First-principles data

Within r2SCAN+rVV10, KFe4HC13O13 (Cc, #9) is found to have a net magnetic moment μ of 0.00 μB per atom.